Calculated properties

crystal	case	theory	remark	IR intensity per cell from the dynamic dipole normal to the surface [km/mol]
low-cristobalite SiO2(101) (single-silanol coverage: 4.9 nm⁻²)	band of the Si-O stretch of OH bonded to Si (mixed with the motion of the slab's own bonds; 2 modes per cell) at the reacting site after the step O-H* + Si(nPr)Cl3 → O-Si(nPr)Cl2* + HCl, 1.6 nm² cell	PBEsol	not checked against measurements; the product may have lower forms	42